With r²SCAN+D3(BJ), we obtain for C3Se8 [P-1] (at 1 GPa) a mean electron mass of 1.42 m_e.
Calculations on B1 ZnO (-1% uniaxial strain along [111]) with GGA-PBEsol yield a mean electron mass of 0.19 m_e. Measurements on unstrained ZnO (P63mc) find an electron mass of 0.27 m_e (mean value).